clean Ru(0001), MoO2Cl2 adsorbed on a full inhibitor layer of bis(dimethylamino)dimethylsilane (bound by SiMe2(NMe2)2 → SiC6H17N2* + ½ H2; 1.9 per nm²), less one molecule per cell,, 1.57 nm² cell
functional: r2SCAN+rVV10
shortest distance from the molecule's Mo to the surface's Ru: 2.62 Å
height of the precursor's Mo above the undisturbed layer's top heavy atom: -2.6 Å
net Bader charge of the adsorbed molecule: -1.18 e